Computed values

When gaseous MoF3Cl2 (name: dichlorotrifluoromolybdenum) is calculated with CCSD(T)//ωB97X-D3(BJ) (remark: not checked against measurements; a large triples correction), the vertical ionization energy is 9.81 eV.
We ran B2GP-PLYP-D3(BJ)//ωB97X-D3(BJ) on gaseous SiCl2Br (name: bromodichlorosilyl radical) (remark: not checked against measurements) and found that its vertical ionization energy is 8.94 eV, its vertical electron affinity is 1.92 eV, its adiabatic electron affinity is 2.92 eV and its anion vertical detachment energy is 3.71 eV.
We ran B2GP-PLYP-D3(BJ)//ωB97X-D3(BJ) on gaseous TeH(iPr) (name: hydrido(isopropyl)tellurium) (remark: not checked against measurements) and found that its vertical ionization energy is 8.09 eV, its adiabatic ionization energy is 8.04 eV, its adiabatic electron affinity (the anion is in loosely held pieces) is 0.07 eV and its anion vertical detachment energy (the anion is in loosely held pieces) is 2.08 eV.
We ran B2GP-PLYP-D3(BJ)//ωB97X-D3(BJ) on gaseous MoH (name: molybdenum monohydride) (remark: not checked against measurements) and found that its vertical ionization energy is 7.57 eV and its adiabatic ionization energy is 7.56 eV.
When gaseous GeMeCl3 (name: trichloro(methyl)germane) is calculated with ωB97M-V//ωB97X-D3(BJ) (remark: not checked against measurements), the vertical ionization energy is 11.46 eV, the adiabatic ionization energy is 10.72 eV, the adiabatic electron affinity is 1.26 eV and the anion vertical detachment energy is 3.12 eV.
We ran PBE0-D3(BJ)//ωB97X-D3(BJ) on gaseous [ZnCl2]2 (name: zinc dichloride dimer) and found that its vertical ionization energy is 10.65 eV.
When gaseous Ir(C2H4) (name: (ethylene)iridium) is calculated with CCSD(T)//ωB97X-D3(BJ) (remark: not checked against measurements), the vertical ionization energy is 7.66 eV, the adiabatic ionization energy is 7.65 eV and the vertical electron affinity is 0.81 eV.
We ran r2SCAN-D4//ωB97X-D3(BJ) on gaseous TeHMe (name: hydrido(methyl)tellurium) (remark: not checked against measurements) and found that its vertical ionization energy is 8.29 eV and its adiabatic ionization energy is 8.27 eV.
When gaseous Hf(CH2tBu)Cl3 (name: trichloro(neopentyl)hafnium) is calculated with B2GP-PLYP-D3(BJ)//ωB97X-D3(BJ) (remark: not checked against measurements), the vertical ionization energy is 9.63 eV, the adiabatic ionization energy (the cation is rearranged) is 8.71 eV, the vertical electron affinity is 0.11 eV, the adiabatic electron affinity is 0.71 eV and the anion vertical detachment energy is 1.71 eV.
We ran B2GP-PLYP-D3(BJ)//ωB97X-D3(BJ) on gaseous SiF2Br (name: bromodifluorosilyl radical) (remark: not checked against measurements) and found that its vertical ionization energy is 9.74 eV, its vertical electron affinity is 1.76 eV, its adiabatic electron affinity is 2.68 eV and its anion vertical detachment energy is 3.51 eV.
We ran ωB97M-V//ωB97X-D3(BJ) on gaseous SF2 (name: sulfur difluoride) (remark: not checked against measurements) and found that its vertical ionization energy is 10.25 eV and its anion vertical detachment energy is 3.25 eV.
We ran PBE0-D3(BJ)//ωB97X-D3(BJ) on gaseous LuMe2 (name: dimethyllutetium) (remark: not checked against measurements) and found that its vertical ionization energy is 6.05 eV, its adiabatic ionization energy is 5.96 eV, its vertical electron affinity is 0.82 eV, its adiabatic electron affinity is 0.87 eV and its anion vertical detachment energy is 0.88 eV.
When gaseous PtBr3 (name: platinum tribromide) is calculated with CCSD(T)//ωB97X-D3(BJ) (remark: not checked against measurements), the vertical ionization energy is 9.67 eV, the adiabatic ionization energy is 9.65 eV, the vertical electron affinity is 3.97 eV, the adiabatic electron affinity is 4.12 eV and the anion vertical detachment energy is 4.18 eV.
We ran PBE0-D3(BJ)//ωB97X-D3(BJ) on gaseous ZrF4(OH2) (name: aquatetrafluorozirconium) (remark: not checked against measurements) and found that its vertical ionization energy is 13.19 eV, its vertical electron affinity is 0.20 eV, its adiabatic electron affinity (the anion is in loosely held pieces) is 0.37 eV and its anion vertical detachment energy (the anion is in loosely held pieces) is 2.40 eV.
We ran r2SCAN-D4//ωB97X-D3(BJ) on gaseous IrOBr (name: bromooxoiridium) (remark: not checked against measurements) and found that its vertical ionization energy is 9.73 eV, its adiabatic ionization energy is 9.63 eV and its vertical electron affinity is 2.35 eV.
We ran r2SCAN-D4//ωB97X-D3(BJ) on gaseous CoOF (name: fluorooxocobalt) (remark: not checked against measurements; the double hybrid and the other functionals disagree) and found that its vertical ionization energy is 11.52 eV.